Calculated properties

r2SCAN+rVV10 run on amorphous SiO2 with 4.1 OH per nm², etch step (*O)2SiCl2 + HCl(g) → (*O)SiCl3 + *OH (HCl breaking the Si-O back bond; once the site has reacted with 1 HCl), at the Si that starts bonded to O at 1.60, O at 1.61, Cl at 2.03 and Cl at 2.04 Å, whose 1.61 Å bond breaks, 1.45 nm² cell (remark: one patch of a glass that a learned potential made; one site of one small amorphous model; the surface is metastable, as it has a lower form) finished: highest occupied level of the slab relative to the vacuum level before reaction = -7.98 eV, energy of the lowest unoccupied state of the initial slab, referenced to vacuum = -1.63 eV, Δμ_z per cell (TS − initial surface, z pointing out of the surface) = -0.18 e Å
r2SCAN+rVV10 run on (2×1)-reconstructed Si(100) surface with each dimer atom capped by a single F, etch step (*Si)2SiF2 + HCl(g) → (*Si)SiClF2 + *SiH (HCl breaking the Si-Si back bond; once the site has reacted with 1 F2), cell area 1.18 nm² (remark: its k-points omit Γ, so the gap may be too wide) finished: highest occupied level of the slab relative to the vacuum level before reaction = -6.76 eV, energy of the lowest unoccupied state of the initial slab, referenced to vacuum = -5.31 eV